First-principles data

SnGeSi₄O₁₂ [C2, #5] / rigid-ion Morse (force field) / G_VRH: 21.95 GPa / E_Hill: 51.57 GPa / maximum phonon frequency at Γ (simulation cell): 1063 cm-1 / VRH Poisson's ratio: 0.174 / v_L (polycrystal): 4.150 km/s / S-wave velocity of the polycrystalline material: 2.606 km/s
Zr₄Co₂FeNiIn₂ [Amm2, #38] / PET-OMat-S (machine-learned potential) / G_VRH: 52.55 GPa / E_Hill: 137.9 GPa / maximum phonon frequency at Γ (simulation cell): 218.4 cm-1 / mixing enthalpy with respect to Cmmm Zr₂CoNiIn and Cmmm Zr₂CoFeIn: 13.07 meV atom⁻¹
Y2InCu [P4/mmm] / SevenNet-l3i5 (machine-learned potential) / G_VRH: 22.20 GPa / E_Hill: 59.78 GPa / mixing enthalpy with respect to Pm-3m YCu and Pm-3m YIn: 41.85 meV atom⁻¹ / VRH Poisson's ratio: 0.346 / v_L (polycrystal): 3.953 km/s / S-wave velocity of the polycrystalline material: 1.918 km/s
TaV₂B₆ [R-3m, #166] / PET-MAD-S 1.6 (machine-learned potential) / G_VRH: 228.0 GPa / E_Hill: 520.2 GPa / maximum phonon frequency at Γ (simulation cell): 896.8 cm-1 / mixing enthalpy with respect to P6/mmm VB₂ and P6/mmm TaB₂: 7.308 meV atom⁻¹ / VRH Poisson's ratio: 0.141 / v_L (polycrystal): 8.364 km/s
diamond (carbon) / MACE-MPA-0 (machine-learned potential) / G_VRH: 401.3 GPa / E_Hill: 876.9 GPa / C11: 738.1 GPa / C12: 169.1 GPa / C44: 505.3 GPa / VRH Poisson's ratio: 0.093; vs expt.: shear modulus = 530.6 GPa (diamond, 300 K), Young's modulus = 1200 GPa (diamond, 298 K), C11 = 1040 GPa (diamond), C12 = 124 GPa (cubic, single crystal), C44 = 576 GPa (diamond, 300 K), Poisson's ratio = 0.07 (diamond, indenter)
CoAuGe₂ [Pmn2₁, #31] / MACE-MPA-0 (machine-learned potential) / G_VRH: 32.19 GPa / E_Hill: 86.86 GPa
ordered PbSe₀.₅S₀.₅ [P4/mmm, #123] / PBE / G_VRH: 27.89 GPa / E_Hill: 70.38 GPa / mixing enthalpy with respect to Fm-3m PbSe and Fm-3m PbS: 12.82 meV atom⁻¹ / VRH Poisson's ratio: 0.262 / v_L (polycrystal): 3.370 km/s / S-wave velocity of the polycrystalline material: 1.915 km/s
YNi₂Pt₃ [Cmmm, #65] / PET-OMat-S (machine-learned potential) / G_VRH: 65.87 GPa / E_Hill: 174.5 GPa / maximum phonon frequency at Γ (simulation cell): 274.8 cm-1 / mixing enthalpy with respect to P6/mmm YNi₅ and P6/mmm YPt₅: -75.24 meV atom⁻¹ / VRH Poisson's ratio: 0.325 / v_L (polycrystal): 4.361 km/s
Rb₂PtCl₃Br₃ [R3m, #160] / PBE / G_VRH: 5.35 GPa / E_Hill: 13.61 GPa / C11: 17.57 GPa / C12: 6.44 GPa / C13: 5.82 GPa / C33: 18.22 GPa
zinc blende indium mononitride / r2SCAN / G_VRH: 54.59 GPa / E_Hill: 144.9 GPa / C11: 178.2 GPa / C12: 120.3 GPa / C44: 83.45 GPa / VRH Poisson's ratio: 0.327
SnSi5 [C2/m] / PET-OMAD-S (machine-learned potential) / G_VRH: 39.67 GPa / E_Hill: 101.3 GPa / VRH Poisson's ratio: 0.277 / calculated Vickers hardness (empirical relation): 5.990 GPa
ordered Mg₀.₇₅Cd₀.₂₅Cu₂ [P-4m2, #115] / MACE-MPA-0 (machine-learned potential) / G_VRH: 39.33 GPa / E_Hill: 102.7 GPa / maximum phonon frequency at Γ (simulation cell): 280.9 cm-1 / mixing enthalpy with respect to Fd-3m MgCu₂ and Fd-3m CdCu₂: -11.89 meV atom⁻¹ / VRH Poisson's ratio: 0.305 / v_L (polycrystal): 4.626 km/s